Computed values

LAK on r²SCAN geometries run on amorphous InGaZnO4 generated with a cooling rate of 3 K/ps, O atom (bonded to 1 In and 2 Ga at 1.86 to 2.10 Å), melt-quench model no. 7, without defects (remark: such values missed their lab check; a learned potential made the glass) finished: ¹⁷O quadrupole coupling C_Q (eQV_zz/h) = 4.48 MHz